First-principles data

r2SCAN+rVV10 predicts that initially clean anatase TiO2(101) after substitution of 2.6 O atoms per nm², each by 2 F (1.16 nm² cell) has a mean net atomic charge (Bader) before modification, surface Ti that gains 1 added F neighbors of 2.33 e, a mean net atomic charge (Bader) after modification, surface Ti with 1 added F neighbors of 2.38 e, an initial mean bond distance to back-bonded O neighbors, intact bonds, for surface Ti that takes up 1 added F of 1.999 Å and a mean d(Ti–O) of intact back bonds, post-modification, surface Ti with 1 added F of 1.938 Å.
r2SCAN+rVV10 predicts that NiAl(110) + 1.1 Cl/nm² (adsorbed on the bare surface) (0.92 nm² cell) has a mean net atomic charge (Bader) before modification, surface Al that gains 1 added Cl neighbors of 1.51 e, a mean net atomic charge (Bader) after modification, surface Al with 1 added Cl neighbors of 1.81 e, an initial mean bond distance to back-bonded Ni neighbors, intact bonds, for surface Al that takes up 1 added Cl of 2.508 Å and a mean d(Al–Ni) of intact back bonds, post-modification, surface Al with 1 added Cl of 2.513 Å.
r2SCAN+rVV10 predicts that the clean (100) surface of MgO following HF adsorption to a coverage of 17.0 molecules/nm² (1.41 nm² cell) (remark: a rebuilt layer, which a real surface needn't reach) has an initial mean Bader charge on lifted surface Mg with 3 bonds to added F of 1.74 e, a mean Bader charge after the modification, lifted surface Mg bonded to 3 F of the added atoms of 1.79 e, an avg. Mg–O backbond length, pre-modification (only bonds left intact, raised surface Mg with 3 added F attached) of 2.098 Å and a mean interatomic distance r(Mg–O) in the modified structure for intact back bonds of outward-displaced surface Mg coordinated by 3 added F of 2.042 Å.
r2SCAN+rVV10 gives initially bare amorphous InGaZnO4, after adsorbing 12.0 HBr per nm² (1.16 nm² cell) (remark: a rebuilt layer, which a real surface needn't reach; one patch of a glass that a learned potential made) a mean net atomic charge (Bader) before modification, surface Zn that gains 1 added Br neighbors of 1.28 e, a mean net atomic charge (Bader) after modification, surface Zn with 1 added Br neighbors of 1.33 e, an initial mean bond distance to back-bonded O neighbors, intact bonds, for surface Zn that takes up 1 added Br of 1.866 Å and a mean d(Zn–O) of intact back bonds, post-modification, surface Zn with 1 added Br of 2.107 Å.
r2SCAN+rVV10 predicts that (0001)-oriented GaN with OH (θ = 0.75) and H2O (θ = 0.25) preadsorbed on separate top Ga atoms, plus HF adsorbed at an areal density of 1.9 × 10¹⁴ cm⁻² (1.05 nm² cell) (remark: the polar slab has an unscreened field; the starting surface has a lower form) has a mean net atomic charge (Bader) before modification, surface Ga that gains 1 added F neighbors of 1.74 e, a mean net atomic charge (Bader) after modification, surface Ga with 1 added F neighbors of 1.78 e, an initial mean bond distance to back-bonded N neighbors, intact bonds, for surface Ga that takes up 1 added F of 1.949 Å and a mean d(Ga–N) of intact back bonds, post-modification, surface Ga with 1 added F of 1.932 Å.
r2SCAN+rVV10 predicts that RuAl(110) + 1.0 F/nm² (adsorbed on the bare surface) (1.00 nm² cell) (remark: r2SCAN+rVV10's magnetism here may be an artefact) has a mean net atomic charge (Bader) before modification, surface Al that gains 1 added F neighbors of 1.72 e, a mean net atomic charge (Bader) after modification, surface Al with 1 added F neighbors of 2.10 e, an initial mean bond distance to back-bonded Ru neighbors, intact bonds, for surface Al that takes up 1 added F of 2.574 Å and a mean d(Al–Ru) of intact back bonds, post-modification, surface Al with 1 added F of 2.619 Å.
r2SCAN+rVV10 predicts that initially bare Pt(111), after adsorbing 7.5 O per nm² (0.80 nm² cell) (remark: a rebuilt layer, which a real surface needn't reach; r2SCAN+rVV10's magnetism here may be an artefact) has an initial mean Bader charge on lifted surface Pt with 4 bonds to added O of -0.06 e, a mean Bader charge after the modification, lifted surface Pt bonded to 4 O of the added atoms of 1.15 e, a mean Pt–Pt back-bond length before modification (intact bonds, lifted surface Pt bonded to 4 added O) of 2.776 Å and a bond length d_avg after modification (unbroken backbonds to Pt neighbors, lifted surface Pt coordinated to 4 added O) of 3.042 Å.
r2SCAN+rVV10 gives rhodium (100) surface, bare before adsorption, with 20.9 × 10¹⁴ O atoms/cm² adsorbed (1.15 nm² cell) (remark: a rebuilt layer, which a real surface needn't reach; its electronic state is in doubt; r2SCAN+rVV10's magnetism here may be an artefact; this coverage is unstable against its neighbours, or a lower structure was missed) a mean net atomic charge (Bader) before modification, surface Rh that gains 1 added O neighbors of 0.05 e, a mean net atomic charge (Bader) after modification, surface Rh with 1 added O neighbors of 0.22 e, a mean Rh–Rh back-bond length before modification, for back bonds that stay intact, surface Rh bonded to 1 of the added O of 2.681 Å and a mean interatomic distance along intact Rh–Rh back bonds in the modified surface, for surface Rh binding 1 added O of 2.692 Å.
r2SCAN+rVV10 predicts that molybdenum (100) surface, bare before adsorption, with 20.2 × 10¹⁴ Cl atoms/cm² adsorbed (0.79 nm² cell) (remark: a rebuilt layer, which a real surface needn't reach; r2SCAN+rVV10's magnetism here may be an artefact) has an initial mean Bader charge on lifted surface Mo with 4 bonds to added Cl of -0.10 e and a mean Bader charge after the modification, lifted surface Mo bonded to 4 Cl of the added atoms of 1.31 e.
r2SCAN+rVV10 gives initially unpassivated, dimerized germanium (100) in the buckled p(2×2) structure, after adsorbing 6.3 oxygen atoms per nm² (1.28 nm² cell) (remark: a rebuilt layer, which a real surface needn't reach) an initial mean Bader charge on lifted surface Ge with 2 bonds to added O of 0.07 e and a mean Bader charge after the modification, lifted surface Ge bonded to 2 O of the added atoms of 1.32 e.
r2SCAN+rVV10 gives a rearranged form of bare C54-TiSi2(001), after adsorbing 11.5 H per nm² (1.57 nm² cell) (remark: a rebuilt layer, which a real surface needn't reach) a mean net atomic charge (Bader) before modification, surface Si that gains 2 added H neighbors of -0.57 e, a mean net atomic charge (Bader) after modification, surface Si with 2 added H neighbors of 0.50 e, a mean length of the intact back bonds to Si, Ti before the modification (surface Si bonded to 2 H of the added atoms) of 2.599 Å and a mean length of the intact back bonds to Si, Ti after the modification (surface Si bonded to 2 H of the added atoms) of 2.663 Å.
r2SCAN+rVV10 predicts that aminated monoclinic HfO2(001), with 3.8 bridging NH2 and 3.8 bridging OH per nm², after replacing 3.8 NH2 per nm² by F (1.05 nm² cell) (remark: the starting surface has a lower form) has a mean net atomic charge (Bader) before modification, surface Hf that gains 1 added F neighbors of 2.68 e, a mean net atomic charge (Bader) after modification, surface Hf with 1 added F neighbors of 2.72 e, an initial mean bond distance to back-bonded O neighbors, intact bonds, for surface Hf that takes up 1 added F of 2.124 Å and a mean d(Hf–O) of intact back bonds, post-modification, surface Hf with 1 added F of 2.121 Å.